Compound, Space group, Case, Functional, Remark, Result
a-Si3N4 with 4.3 NH2/nm² and 4.3 NH/nm², -, "HfCl4 adsorbed on a full inhibitor layer of 1,2-ethanedithiol (bound by ethanedithiol + NH2* → C2H5S2* + NH3; 3.4 per nm²), cell footprint 1.16 nm²", optB88-vdW//r²SCAN+rVV10, not checked against measurements; one patch of a glass that a learned potential made; the reference layer relaxed to a lower form; the slab has a lower form, molecular adsorption energy (negative if bound) -1.26 eV
H at an interstitial site in amorphous In-Zn oxide (In:Zn = 1:3 at. ratio), -, mean across sites, HISS, a learned potential made the glass; not checked against measurements; in r2SCAN it would probably ionise first at some sites; a larger cell would probably lower r2SCAN's barrier at some sites, "lowest single-hop barrier (charge -1, H moves among the metals) 0.73 eV"
a-WO3 with 4.1 OH/nm² (W native oxide model), -, "reaction O-H* + Ru(EtCp)(NC4H4) → O-Ru(EtCp)* + pyrrole (Ru(EtCp)(NC4H4) = (ethylcyclopentadienyl)(pyrrolyl)ruthenium), cell footprint 1.46 nm²", rev-vdW-DF2//r²SCAN+rVV10, not checked against measurements; one patch of a glass that a learned potential made, reaction energy (from the separated reactants to the adsorbed products) -1.03 eV; reaction energy (from the separated reactants to the separated products) -0.22 eV; desorption energy of the gaseous product 0.81 eV
elementary step H2* + O* ⟶ OH* + H* on O-precovered Mo(110) at 8.0 O per nm², -, 1.12 nm² of surface per periodic cell, RPBE//rev-vdW-DF2, not checked against measurements, reaction energy (each species adsorbed separately) -0.04 eV
Al-doped Σ9 (114)[1-10] symmetric tilt grain boundary of fcc Cu, -, "substitutional solute on the Cu sublattice at the boundary plane, 1.08 nm²/solute", DFT-r2SCAN, this method missed its lab check, segregation energy from a substitutional site in bulk Cu (negative if bound) -0.02 eV
Si0.5Ge0.5(100)(2×1) with one Cl per dimer atom, -, "etch step (*Si)SiCl3 + H(g) → *Si• + SiHCl3(g) (H• breaking the last Si-Si back bond; once the site has reacted with 2 Cl2), simulation cell with a 1.22 nm² cross-section parallel to the surface", r²SCAN+rVV10, not checked against measurements; includes the strain of a crowded layer; one random arrangement of the alloy, adsorption energy before reaction (negative if bound) -0.07 eV
gaseous ZnMe(vinyl)⁺, -, "doublet, cation of: methyl(vinyl)zinc", ωB97X-D3(BJ), -, shortest Zn-C distance (center to ligand) 1.928 Å; longest Zn-C distance (center to ligand) 2.073 Å; C-Zn-C angle 177 degrees
LaNi4Si, Cmmm, r2SCAN-optimized geometry with lattice parameters c < a < b, LAK, -, mean Fermi velocity 3.78 ×10⁵ m/s
an isolated pair of neutral La and Os atoms, -, "lowest electronic state found, relative to the separate atoms", scalar-relativistic Hartree-Fock, not checked against measurements, interaction energy (0.9 Å apart) 527.0 eV; interaction energy (1 Å apart) 328.0 eV
gaseous Mo(NtBu)Br2, -, name: dibromo(tert-butylimido)molybdenum, binary-encounter-Bethe (BEB) theory on Hartree-Fock orbitals with an ωB97M-V threshold, not checked against measurements; Hartree-Fock's electronic state may differ from DFT's, total electron-impact ionization cross section at 10 eV 0.193 Å²; total electron-impact ionization cross section at 12 eV 1.02 Å²; total electron-impact ionization cross section at 15 eV 3.70 Å²; total electron-impact ionization cross section at 20 eV 9.14 Å²; total electron-impact ionization cross section at 30 eV 16.6 Å²; total electron-impact ionization cross section at 50 eV 22.5 Å²
GaAs, F-43m, "recoiling As atom, bonded to 4 Ga, 144-atom cell at 0 K, kicked about 3° off [111], 68° from pointing at a bonded neighbour, on a line that passes 2.1 Å from the Ga atom 4.2 Å ahead", r²SCAN molecular dynamics, -, farthest excursion of the struck atom (after a recoil of 6.91 eV) 2.19 Å; farthest excursion of the struck atom (after a recoil of 8.29 eV) 2.42 Å; farthest excursion of the struck atom (after a recoil of 9.95 eV) 2.72 Å; farthest excursion of the struck atom (after a recoil of 10.9 eV) 2.98 Å; farthest excursion of the struck atom (after a recoil of 11.9 eV) 4.56 Å
Al-site W at the [1-10] symmetric tilt Σ3 (112) grain boundary in CsCl-type NiAl, -, A = 0.80 nm² per solute, RPBE, not checked against measurements, segregation energy from a substitutional site in bulk NiAl (negative if bound) (most stable site) -0.11 eV
gas-phase reaction SiH2(NEt2)2 → SiH2(NEt2) + NEt2, -, -, PBE0-D3(BJ), -, Si-N distance to the leaving ligand in the reactant 1.714 Å; total Wiberg-Mayer bond order to the leaving ligand 0.86; relaxed force constant of the bond that breaks 431 N/m; Bader charge on the leaving ligand in the reactant -0.78 e; electronic dissociation energy to unrelaxed fragments 401 kJ/mol
gas-phase ion-pair formation e⁻ + CoCl2(py) → CoCl(py)⁺ + Cl⁻ + e⁻, -, py: pyridine, ωB97M-V//ωB97X-D3(BJ), not checked against measurements, thermochemical threshold energy at 0 K 7.08 eV
Br-terminated Ge(001)-(2×1), -, "reaction H(g) + Br* → HBr(g) (abstraction by a radical) at a surface Ge atom, cell cross-section 2.56 nm² parallel to the surface", HSE06-D3(BJ)//r²SCAN+rVV10 with a ωB97M-V cluster correction, not checked against measurements, "adsorption energy before reaction (negative if bound) 0.01 eV; reaction energy (from the separated reactants to the separated products) -0.72 eV; reaction energy (from the separated reactants to the adsorbed products, before desorption) -1.06 eV; desorption energy of the gaseous product 0.34 eV"
clean Si(100)-p(2×2) with buckled dimers, -, "O atom (bonded to C, and to Si of the surface) of intact adsorbed HCOOH, surface coverage 0.85 nm⁻²", r²SCAN ΔSCF on r²SCAN+rVV10 geometries, "at best metastable, as a reacted form is lower", "core-level O 1s binding energy (from the vacuum level of the adsorbate-free surface, calibrated to one measured line) 535.95 eV"
surface reaction CNC(CH3)(O)NC_ads → CH3C(O)NC_ads + CN_ads over Rh(111), -, -, harmonic transition-state theory on r²SCAN+rVV10//rev-vdW-DF2, the same calculation in rev-vdW-DF2 missed its lab check on barriers; the slab's lower magnetic state isn't used, "log10 of the forward rate constant in s⁻¹ (200 °C) 12.8; log10 of the forward rate constant in s⁻¹ (300 °C) 12.8; log10 of the forward rate constant in s⁻¹ (400 °C) 12.9; log10 of the backward rate constant in s⁻¹ (300 °C, per site at unit coverages) 2.7"
gaseous Co(OMe)2, -, name: dimethoxocobalt, ωB97X-D3(BJ), -, Co-O distance (center to ligand) 1.733 Å; O-Co-O angle 180 degrees
boron at the coherent interface between Ir(111) and Ru(0001), -, "Γ = 1/0.77 atoms/nm², 1:1 interface supercell, twisted by 0°, Ru lattice strained 0.5% and 0.5%", DFT-PBEsol, "not checked against measurements; an idealized interface, with no sites tried inside the Ru", segregation energy from an interstitial site in bulk Ir (negative if bound) (most stable site) -0.24 eV
Li2Rh3B2, Pbam, r2SCAN-optimized geometry with lattice parameters c < a < b, LAK, -, "product ρλ of resistivity and mean free path (constant mean free path, along a) 23.8 ×10⁻¹⁶ Ω m²; product ρλ of resistivity and mean free path (constant mean free path, along b) 27.1 ×10⁻¹⁶ Ω m²; product ρλ of resistivity and mean free path (constant mean free path, along c) 18.2 ×10⁻¹⁶ Ω m²; product ρλ of resistivity and mean free path (constant mean free path, from the conductivity's mean over directions) 22.4 ×10⁻¹⁶ Ω m²"
polar orthorhombic (Pca21) HfO2 with Ti on 6.25% of the cation sites, -, "(111) film at 0% biaxial strain, one quasi-random Hf30Ti2O64 cell", DFT-r2SCAN, not checked against measurements, lattice constant a 5.244 Å; lattice constant b 5.009 Å; lattice constant c 5.043 Å
dissociation of adsorbed SiF2N(CH3)2 into adsorbed N(CH3)2 and SiF2 on the Si-terminated TaSi2(10-12) surface, -, -, optB88-vdW//rev-vdW-DF2, the same calculation in rev-vdW-DF2 missed its lab check, activation barrier from the adsorbed reactant 0.77 eV
rock salt AlN with Yb on 16.7% of the cation sites, -, "stress-free, one quasi-random Al40Yb8N48 cell", HSE06 on r²SCAN+rVV10 geometries, not checked against measurements; 4f levels left out, highest filled level relative to the wurtzite phase's (aligned at the anions) 1.20 eV; lowest empty level relative to the wurtzite phase's (aligned at the anions) -0.32 eV
"aqueous conversion of [VO(OH)3] (tetrahedral, singlet) to [VO(OH)3(H2O)] (trigonal bipyramidal, singlet)", -, any H2O consumed or released counted as liquid water, r²SCAN-D4/SMD//B3LYP-D4 with no outer waters, not checked against measurements, standard Gibbs energy change at 25 °C 14.8 kJ/mol